* a-InGaZnO4 obtained at a quenching rate of 3 K ps⁻¹, O atom (bonded to 2 In and 1 Ga; to 2 In, 1 Ga and 1 Zn without the defect; 2.69 Å from the defect) at an O vacancy holding one H (charge +1; as H on metal; the missing O was bonded to 3 In; nearest metals In at 1.9 Å, In at 2.2 Å, In at 2.3 Å, Ga at 2.9 Å and Ga at 3.5 Å): DFT (r2SCAN) (remark: such values missed their lab check; a learned potential made the glass) electric quadrupole coupling constant C_Q of the O-17 nucleus 3.98 MHz, η (EFG) 0.34
* SiI3N(CH3)2 adsorbed on Si-terminated TaSi2(10-12): optB88-vdW//rev-vdW-DF2 (remark: the same calculation in rev-vdW-DF2 missed its lab check on binding energies) Gibbs adsorption energy within the harmonic approximation at 200 °C and 10 Pa 0.49 eV, Gibbs adsorption energy within the harmonic approximation at 300 °C and 10 Pa 0.79 eV, Gibbs adsorption energy within the harmonic approximation at 400 °C and 10 Pa 1.09 eV
* gaseous Ta(NtBu), name: (tert-butylimido)tantalum: ωB97M-V//ωB97X-D3(BJ) ΔE_relax (anion, neutral geometry → anion geometry) -0.08 eV
* L12 Pd3Sc (Pm-3m), r2SCAN structure: LAK mean Fermi velocity vF 6.60 ×10⁵ m/s